Computed values

compound & case & functional & remark & initial-state O 1s binding-energy shift (relative to its element's mean in the defect-free film) [eV] & initial-state O 1s binding-energy shift (relative to the same atom without the defect) [eV] \\
\hline
low-density amorphous structure of InGaZnO₄ at 5.53 grams per cubic centimetre & O atom (neighbours In at 2.10 Å (which has 5 O), In at 2.17 Å (5 O), In at 2.26 Å (6 O), In at 2.35 Å (6 O); 2.31 Å from the defect) at an O vacancy (charge +2; the missing O was bonded to 2 In and 2 Ga; nearest metals In at 2.3 Å, Ga at 2.5 Å, In at 2.6 Å, Ga at 3.0 Å and Ga at 3.3 Å) & r²SCAN & not checked against measurements; a learned potential made the glass; without the cell's charged background, about 0.2 eV higher per unit of positive charge; with the core hole its sign may differ & 0.66 & 0.61 \\